{"compound": "Al4Co5Ge", "space_group": "P4/mmm", "method": "r2SCAN meta-GGA", "magnetic moment [μB per atom]": 0.16}
{"compound": "C4Cr2MoSi", "space_group": "P3m1", "system": "lattice parameters set to Ti2SiMoC4 values", "method": "r2SCAN meta-GGA", "magnetic moment [μB per atom]": 0.62}
{"compound": "AgCl6Fr2Mo", "space_group": "Fm-3m", "method": "PBEsol+SOC", "magnetic moment [μB per atom]": 0.30}
{"compound": "NiO2Zn", "space_group": "Pmmm", "method": "DFT (PBEsol)", "magnetic moment [μB per atom]": 0.00}
{"compound": "CrNi2Pt2", "space_group": "C2/m", "system": "lattice parameters set to WPt2Ni2 values", "method": "r2SCAN meta-GGA", "magnetic moment [μB per atom]": 0.93}
{"compound": "Fe2MnTi3", "space_group": "P4/mmm", "method": "MGGAC", "magnetic moment [μB per atom]": 0.10}
{"compound": "brannerite-type CuV2O6", "space_group": "C2/m", "method": "DFT (PBEsol)", "magnetic moment [μB per atom]": 0.11}
{"compound": "hexagonal FeInO3", "method": "WC", "remark": "not the ground state", "magnetic moment [μB per atom]": 0.87}